## CsRuIrAs$_{2}$ (space group I$\bar{4}$m2, #119)
r2SCAN meta-GGA results
mean atomic volume: 24.4 Å3/atom